| Formula | Space group | System | Theory | Result |
|---|---|---|---|---|
| CaPt2B2C | I4/mmm | neutral platinum self-interstitial, 30-atom cell | HSE06 | density of electronic states g(E) within roughly 0.4 eV on either side of the Fermi level 0.139 states/eV per atom |
| hafnium niobium palladium silicide (HfNb2Pd15Si3) | Cmmm | - | HSE06 | density of electronic states g(E) within roughly 0.4 eV on either side of the Fermi level 0.448 states/eV per atom |
| intermetallic Ca4AgAu2Bi | R-3m | - | PBEsol | density of electronic states g(E) within roughly 0.4 eV on either side of the Fermi level 0.500 states/eV per atom; polycrystalline shear modulus in the Voigt-Reuss-Hill approximation 16.80 GPa; Hill Young's modulus EH 43.99 GPa; elastic stiffness c11 80.35 GPa; elastic stiffness c12 38.90 GPa; elastic stiffness c13 29.12 GPa |
| titanium niobium aluminum carbide (TiNb7Al4C4) | P3m1 | - | HSE06 | density of electronic states g(E) within roughly 0.4 eV on either side of the Fermi level 0.305 states/eV per atom; polycrystalline shear modulus in the Voigt-Reuss-Hill approximation 123.5 GPa; Hill Young's modulus EH 300.9 GPa; elastic stiffness c11 325.0 GPa; elastic stiffness c12 88.07 GPa; elastic stiffness c13 115.9 GPa |
| eta-Ti4Cu2O | - | cobalt-on-copper substitution, 1 in 8 | r²SCAN | density of electronic states g(E) within roughly 0.4 eV on either side of the Fermi level 0.606 states/eV per atom; spin polarization ratio near the Fermi energy -10.33 %; total magnetic moment per cell 10 Bohr magnetons; largest atomic spin magnetic moment 1.046 Bohr magnetons |
| cobalt iron silicide (Co2FeSi) | Fm-3m | nickel-on-cobalt substitution, 1 in 16 | HSE06 | density of electronic states g(E) within roughly 0.4 eV on either side of the Fermi level 0.114 states/eV per atom; spin polarization ratio near the Fermi energy 95.54 %; total magnetic moment per cell 49 Bohr magnetons; largest atomic spin magnetic moment 3.359 Bohr magnetons |
| indium bismuth telluride (InBi2Te4) | R-3m | - | LDA | density of electronic states g(E) within roughly 0.4 eV on either side of the Fermi level 0.336 states/eV per atom |
| intermetallic Sc2CrPt9 | P4/mmm | - | PBEsol | density of electronic states g(E) within roughly 0.4 eV on either side of the Fermi level 0.788 states/eV per atom; spin polarization ratio near the Fermi energy 34.49 %; largest atomic spin magnetic moment 2.609 Bohr magnetons |
| B2 NiMn | - | - | MS2 | density of electronic states g(E) within roughly 0.4 eV on either side of the Fermi level 0.568 states/eV per atom; spin polarization ratio near the Fermi energy -42.64 %; largest atomic spin magnetic moment 3.729 Bohr magnetons |
| europium ruthenium silicide (EuRu2Si2) | I4/mmm | - | PBEsol | density of electronic states g(E) within roughly 0.4 eV on either side of the Fermi level 1.746 states/eV per atom; spin polarization ratio near the Fermi energy 72.85 %; polycrystalline shear modulus in the Voigt-Reuss-Hill approximation 73.31 GPa; Hill Young's modulus EH 184.7 GPa; elastic stiffness c11 232.9 GPa; elastic stiffness c12 100.8 GPa |
| intermetallic NiAgCu6 | Pm | neutral copper vacancy (next to 4 Ag, 6 Cu and 2 Ni), 32-atom cell | r²SCAN | density of electronic states g(E) within roughly 0.4 eV on either side of the Fermi level 0.445 states/eV per atom |
| yttrium platinum selenide (Y7Pt2Se2) | Imm2 | - | optB88-vdW | density of electronic states g(E) within roughly 0.4 eV on either side of the Fermi level 0.837 states/eV per atom |